Compound & Space group & System & observed & Functional & Remark & Result \\
\hline
CaMgP2Te5Se & P1 & - & - & PBE0 & doubtful: it includes the strain energy of another functional's geometry & energy of mixing from CaMgP2Se6 and CaMgP2Te6 in the R3 structure 4.728 meV/atom \\
La3Al2Ga2 & Immm & - & - & DFT (r2SCAN) & - & formation energy -0.60 eV per atom \\
A15 Mo3Ge & - & Zn-for-Ge substitution (Zn_Ge), sublattice concentration 1/8 & - & hybrid DFT (HSE06) & - & density of states within about 0.4 eV of the Fermi level 0.396 states/eV per atom \\
A-type Y2O3 & P-3m1 & - & Y2O3 (Ia-3): band gap 5.6 eV (approximate value) & DD-RSH-CAM & - & calculated widest gap near the Fermi level 6.960 eV; calculated gap between filled and empty levels 6.960 eV \\
(001) Ti4CSb2 surface & I4/mmm & 21.0 Å thick film & - & DFT (r2SCAN) & - & work function 3.70 eV \\
RbLuO2 & P63/mmc & - & - & MACE-MPA-0 (machine-learned potential) & - & lowest optical phonon at the zone centre (negative if imaginary) 39.11 cm⁻¹ \\
BaAgVTe3 & P21/m & - & - & MS1 & - & magnetic moment 0.33 μB per atom \\
Mg3HgSe2Te2 & Amm2 & - & - & DFT-PBEsol & - & shear modulus (Hill average) 13.08 GPa; Young's modulus (Hill average) 35.57 GPa; Poisson's ratio (Hill average) 0.360; longitudinal speed of sound in a polycrystal 3.550 km/s; transverse speed of sound in a polycrystal 1.661 km/s; elastic Debye temperature 179.1 K \\
(010) AgSbSe surface & Pnma & 8.6 Å thick film & - & DFT (LDA) & - & work function 5.02 eV \\
Y2CuSe & R-3m & - & - & r2SCAN+SOC & - & density of states within about 0.4 eV of the Fermi level 0.697 states/eV per atom \\
BaMgAuZn & R3m & neutral Mg vacancy defect (Vac_Mg), 32-atom supercell, referenced to the pure elements & - & PET-OMat-S (machine-learned potential) & - & formation energy 0.69 eV \\
(100) LaRhGa surface & P4/nmm & 8.6 Å thick film & - & WC & - & work function 2.94 eV \\
Ca3MgLa2Pt4 & C222 & - & - & hybrid DFT (HSE06) & doubtful: it includes the strain energy of another functional's geometry & formation energy -0.82 eV per atom \\
(001) CaBiO2Cl surface & P21/m & 14.9 Å thick film & - & DFT-PBEsol & - & surface energy 0.67 J/m² \\
MgLa2Al & Fm-3m & (110) surface, 5.4 Å film & - & DFT (r2SCAN) & - & surface energy 0.88 J/m² \\
chalcostibite copper antimony disulfide & - & As-for-Cu substitution (As_Cu), sublattice concentration 1/8 & - & DFT-PBEsol & - & substitution energy 2.33 eV \\
Ti2VO6 & P42/mnm & neutral interstitial H atom (H_i), supercell of 36 atoms & - & r2SCAN0 & - & calculated gap between filled and empty levels 0.810 eV; net spin moment of the cell 5 μB; largest spin moment on one atom 1.020 μB \\
MgPbF6 & R-3 & - & - & hybrid DFT (HSE06) & - & calculated smallest direct gap 5.590 eV \\
Zr3TaS8 & R-3m & - & - & TM & - & density of states within about 0.4 eV of the Fermi level 0.312 states/eV per atom \\
(101) Au2Sn surface & I4/mmm & 10.2 Å thick film & - & hybrid DFT (HSE06) & - & density of states within about 0.2 eV of the Fermi level 0.296 states/eV per atom \\
V3B3C & Cmcm & (001) surface, 4.4 Å film & - & HSEsol & doubtful: it includes the strain energy of another functional's geometry & surface energy 4.02 J/m² \\
ZnTiNb2O8 & P2 & neutral O vacancy defect (Vac_O) (site 3 of 4), 24-atom supercell, referenced to the pure elements & - & hybrid DFT (HSE06) & doubtful: it includes the strain energy of another functional's geometry & formation energy 5.71 eV \\
Mo3VS6Se2 & P-6m2 & - & - & optPBE-vdW & - & density of states within about 0.4 eV of the Fermi level 0.131 states/eV per atom; spin polarisation near the Fermi level -8.57 %; largest spin moment on one atom 0.905 μB \\
BaSrGe2 & Pmc21 & - & - & DFT (r2SCAN) & - & volume 30.8 Å³ per atom \\